DFT (r2SCAN) run on hexagonal La2O3, P substituting for O, on the 2d site with 4 La + 3 O neighbours at a mean 2.60 Å finished: r_min(P–O), charge state q = +5 = 1.59 angstrom, displacement of P from the lattice site in charge state +5 = 0.78 angstrom, r_min(P–La), charge state q = -1 = 2.65 angstrom, displacement of P from the lattice site in charge state -1 = 0.40 angstrom
r²SCAN+rVV10 run on Y-substituted wurtzite AlN (8.33% of all cation sites) with neighboring c-plane cation layers filled one by one, stress-free, Al44Y4N48 cell, single domain (remark: this method missed its lab check) finished: piezoelectric strain coefficient d33 = 6.5 pm/V, piezoelectric strain coefficient d31 = -2.7 pm/V, piezoelectric strain coefficient d15 = -4.2 pm/V, thin-film piezoelectric coefficient d33,f along c, substrate-clamped = 4.67 pm/V
r²SCAN+rVV10 on rescaled rev-vdW-DF2 geometries run on Cl in place of one Si atom 0.6 Å below the Co/Si-terminated CoSi(100) surface, Cl relaxes off the site (remark: the same calculation in rev-vdW-DF2 missed its lab check on pure metals; the slab may have a lower magnetic state; reference state: run without spin, though it may be magnetic) finished: segregation energy E_seg with respect to the same type of site at a depth of 4.4 Å (negative if this site is favoured) = -4.18 eV
rev-vdW-DF2 run on reaction TiBr* + H* → Ti* + HBr* on Si-terminated C54-TiSi2(111) (remark: this method missed its lab check; the top lies below the separated reactants or products) finished: ETS − EIS, with the reactants adsorbed separately as the initial state = 2.18 eV
optB88-vdW//r²SCAN+rVV10 run on bare (111) face of copper, (cyclopentadienyl)tris(dimethylamido)hafnium adsorbed on a full inhibitor layer of acetylacetone (enol) (bound by Hacac → C5H7O2* + ½ H2; 2.7 per nm²), 1.48 nm² cell (remark: not checked against measurements; the inhibitors move aside, over an unknown barrier) finished: molecular E_ads, negative for exothermic adsorption = -1.02 eV
transition-state theory on HSE06-D3(BJ)//r²SCAN+rVV10 run on amorphous Al2O3 with 7.2 OH per nm², reaction [C5H7O2]* + WCl5 → Cl* + [C5H7O2]WCl4* at a full inhibitor layer of acetylacetone (enol) (bound by Hacac + OH* → C5H7O2* + H2O; 3.6 per nm²), less one molecule per cell,, 1.11 nm² cell, gas at 10 Pa (remark: not checked against measurements; a surface atom is drawn up, over an unknown barrier; from a constrained structure, not a true saddle; includes a rearrangement of the surface; one patch of a glass that a learned potential made; the product can fall back, so it assumes a further step that takes 1 s; the slab has a lower form; with estimated vibrations) finished: log10 of the site-normalised net rate (s⁻¹) at 250 °C, parallel reactions not considered = -1.3, log10 of the site-normalised net rate (s⁻¹) at 400 °C, parallel reactions not considered = -4.2, log10 of the site-normalised net rate (s⁻¹) at 550 °C, parallel reactions not considered = -6.0
DFT (r2SCAN) run on cubic Si [Fd-3m, #227], in tension along [110], other stresses relaxed finished: interatomic distance for the most elongated Si–Si neighbor pair under 27.5% tensile strain = 2.624 angstrom, interatomic distance for the most elongated Si–Si neighbor pair under 30% tensile strain = 2.649 angstrom, interatomic distance for the most elongated Si–Si neighbor pair under 31.2% tensile strain = 2.663 angstrom, interatomic distance for the most elongated Si–Si neighbor pair under 32.5% tensile strain = 2.649 angstrom
B3LYP-D4/C-PCM run on Si–H bond oxidation by peracetic acid (PAA) in water for the SiH(GeH3)F-H cluster model of SiGe, 3 further explicit waters, etchant at 1 mol/L, multistep oxidation (remark: this method missed its lab check) finished: Gibbs energy change at 25 °C on going from the structure at the foot of the ωB97M-V barrier to the one at its top = 75.2 kJ mol⁻¹